{"compound": "InNa₄Br₅", "space_group": "I4/m", "system": "(100) face, 9.6-Å-thick slab", "method": "sX-LDA", "calculated band gap [eV]": 3.2}
{"compound": "CuAg₆", "space_group": "R3̄", "system": "(112̄0) face, 11.2-Å-thick slab", "method": "r²SCAN+SOC", "calculated band gap [eV]": 0.0}
{"compound": "Cu₂Nb", "space_group": "P6₃/mmc", "system": "(101̄0) face, 8.4-Å-thick slab", "method": "DFT-r2SCAN", "calculated band gap [eV]": 0.0}
{"compound": "Sr2Ti2AsSbOF2", "space_group": "I4mm", "method": "DFT-HSE06", "calculated band gap [eV]": 0.0}